Calculated properties

the aqueous cleavage of the Ge-Ge bond of GeH2(GeH3)-GeH3 (a cluster model of germanium) by OH⁻, no further explicit waters, etchant at 1 mol/L, associative path / LC-ωPBE-D3(BJ)/SMD//B3LYP-D4 (remark: this method missed its lab check; with so few waters the separated reactants lie too high, so the etchant seems too reactive) / Gibbs free energy of the product complex relative to the separated reactants at 25 °C: 34.3 kJ/mol
HF2⁻-induced Ge–Ge cleavage of Ge(GeH3)(OH)2-GeH3 in water (cluster model for Ge), 1 further explicit water, etchant at 1 mol/L, associative path / LC-ωPBE-D3(BJ)/SMD//B3LYP-D4 (remark: this method missed its lab check; with so few waters the separated reactants lie too high, so the etchant seems too reactive) / Gibbs free energy of the product complex relative to the separated reactants at 25 °C: -3.0 kJ/mol
wet-etch step in which HF, together with HCl, breaks the Si-O bond of Si(OH)F2-OH in water, 3 further explicit waters, etchant at 1 mol/L, its parts already together, associative path / ωB97M-V/C-PCM//B3LYP-D4 (remark: this method missed its lab check) / Gibbs free energy of the product complex relative to the separated reactants at 25 °C: 1.1 kJ/mol
the aqueous cleavage of the Si-O bond of Si(OH)2F-OSi(OH)3 (a cluster model of SiO2) by HF, 6 further explicit waters, etchant at 1 mol/L, associative path / r2SCAN-D4/SMD//B3LYP-D4 (remark: this method missed its lab check) / Gibbs free energy of the product complex relative to the separated reactants at 25 °C: 3.2 kJ/mol